compound; symmetry; method; result
Sr2MoO5; P4mm; DFT-r2SCAN; formation energy -2.68 eV per atom
CsHS; P4/nmm; DFT-r2SCAN; volume per atom 26.8 Å^3/atom